1. Fe2NiW (P4/mmm, #123), +0.8% biaxial strain in the (001) plane: PBEsol+SOC DOS near EF (about ±0.2 eV) 0.914 states/eV per atom, largest atomic spin magnetic moment 0.986 μB, maximum absolute local orbital moment 0.035 μB
2. In2MnZr2S6 (C2/m): r²SCAN (remark: doubtful: it includes the strain energy of another functional's geometry) formation energy -1.27 eV atom⁻¹
3. As2Ga2NSb (Imm2, #44): LDA DOS near EF (about ±0.2 eV) 0.316 states/eV per atom
4. PdIn2Br4Cl2 (I4/mmm), -1.5% uniaxial strain along [001], other dimensions held: HSE computed direct gap Eg,dir 0.954 eV
5. FeNi2 (Pnma, #62): GGA-PBEsol atomic volume 10.7 Å³ per atom
6. ordered BaMg0.75Zn0.25 (P4/mmm, #123), -1.2% biaxial strain in the (001) plane: r²SCAN strain perpendicular to the (001) plane 1.326 %
7. Mg5HgO6 (C2/m): HSE computed direct gap Eg,dir 3.420 eV
8. Cd4HgS4Te (Imm2): WC effective mass of electrons 0.06 m0